At the PW91 level, Hg<sub>2</sub>STe (space group P3m1, trigonal) (+2% uniaxial strain along [0001], other dimensions held) shows a calculated band gap of 0.00 eV. According to rSCAN, bcc Mo has a bulk modulus of 275 GPa. Experimentally, it has a bulk modulus of 261 GPa (fiber). At the PET-OMAD-S (machine-learned potential) level, NbReSi4 (space group C2/m) (+2.4% biaxial strain in the (001) plane) shows a volume of 14.0 Å³/atom. According to r2SCAN, YLuSi<sub>2</sub>O<sub>7</sub> (space group C2, monoclinic) (at 1.5 GPa) has a calculated band gap of 5.43 eV. At the PBE level, GaAl<sub>2</sub>N<sub>2</sub>Sb (space group P2<sub>1</sub>, monoclinic) shows a formation energy of -0.46 eV/atom. According to LDA, marcasite-type FeSe2 (space group Pnnm) (+1.5% uniaxial strain along [001]) (remark: doubtful) has an energy relative to the unstrained cell of 2.513 meV/atom and a uniaxial stress, positive in tension of 3.418 GPa. At the PBEsol level, Ca<sub>3</sub>BaS (space group Pm-3m, cubic) shows a density of states within about 0.2 eV of the Fermi level of 1.067 states/eV per atom. At the PET-OMat-S (machine-learned potential) level, Ge5Se2Te3 (space group R-3m) shows an elastic constant C44 of 47.82 GPa, a Poisson's ratio (Hill average) of 0.231, a longitudinal speed of sound in a polycrystal of 3.808 km/s, a transverse speed of sound in a polycrystal of 2.251 km/s and an elastic Debye temperature of 253.0 K.